## TiCo8 [I4/mmm], under uniaxial strain of -1.6% in the [001] direction
PET-OMat-S (machine-learned potential) results
volume per atom: 11.2 Å³ per atom

## FeMgIn3 [Pm-3m]
DFT-PBEsol results
remark: not the ground state; doubtful
softest optical mode frequency at q = 0 (negative if unstable): -28.83 1/cm

## Np3Se4 [I-43d]
DFT (LDA) results
electronic density of states near the Fermi level (within about 0.4 eV): 2.706 states/eV per atom
spin polarization P close to the Fermi level: 92.13 %
largest local magnetic moment (spin contribution): 3.755 μB

## LiAg2NbSe4 [P-42m]
DFT-PBEsol results
bulk elastic modulus: 18 GPa

## Ta3MoSi2 [Fmm2]
PET-MAD-S 1.6 (machine-learned potential) results
formation energy: -0.55 eV/atom

## CdSnSTe [P21/m], at the lattice parameters of PbSnSTe
rMS-RPBEl results
theoretical band-gap energy: 0.19 eV

## IrCu3 [C2/m], biaxially strained by -1% in the (001) plane
DFT-r2SCAN results
electronic density of states near the Fermi level (within about 0.2 eV): 0.653 states/eV per atom
average electron speed at the Fermi level: 3.923 10⁵ m/s
strain energy per atom: 1.838 meV/atom
mean biaxial stress (tension positive): -2.258 GPa

## ZrTi4Se10 [P-3m1]
HSE06+D3(BJ) results
electronic density of states near the Fermi level (within about 0.4 eV): 0.162 states/eV per atom

## LuCo3CuC [P6/mmm], uniaxially strained by +1.6% along [0001], zero transverse strain
DFT-r2SCAN results
avg. NN distance rNN: 2.178 Å
minimum first-shell distance around Lu: 2.796 Å
largest Lu–ligand distance in the first coordination shell: 3.361 Å

## Hg2Cd5S4Se3 [R3m]
DFT-r2SCAN results
volume per atom: 27.1 Å³ per atom

## Ti10ON [P-1], +2% uniaxial strain along [001]
DFT (LDA) results
theoretical band-gap energy: 0.00 eV

## Ag3Hg2In3Se8 [P-4]
PET-OMat-S (machine-learned potential) results
volume per atom: 29.4 Å³ per atom

## Cr2Ga2S5 [P63/mmc]
r2SCAN+rVV10 results
ρ_calc: 3.843 g/cc
avg. NN distance rNN: 2.334 Å
unit-cell parameter a: 3.657 Å
c-axis length: 30.13 Å
mean distance d_avg of the 7 nearest atoms from the Cr site: 2.593 Å

## SbScO3 [R3m]
MACE-MPA-0 (machine-learned potential) results
formation energy: -2.55 eV/atom

## α-AgGaO2 [R-3m], -0.8% uniaxial strain along [0001]
DFT (LDA) results
remark: doubtful
directionally averaged hole effective mass (harmonic mean): 0.602 m0

## LaLuMn2Al6 [Fm-3m]
WC results
electronic density of states near the Fermi level (within about 0.2 eV): 0.375 states/eV per atom